r²SCAN predicts that Ag grain boundary diffusion along the Σ9 (221)[1-10] symmetric tilt boundary in fcc Cu (remark: this method missed its lab check; may depend on the cell's width) has an activation energy including any defect formation (along [1-10]) of 0.82 eV, an activation energy in the easiest direction minus the bulk's of -0.98 eV and an activation energy in the easiest direction minus the bulk's, plus the segregation energy of -1.22 eV.
RPBE predicts that Mo self-diffusion along the coincidence interface of Mo(110) with bcc Ta(110) (matched at 9:8 surface cells, rotated by 19.5°, Ta strained by 1.1% and 1.1%) (remark: the same calculation in r2SCAN missed its lab check; an idealized interface; metastable, as the host can rebuild around the defect; an atom of the conductor has entered the other material) has an activation energy including any defect formation (along [-111]) of 4.28 eV and an activation energy including any defect formation (along [1-12]) of 4.28 eV.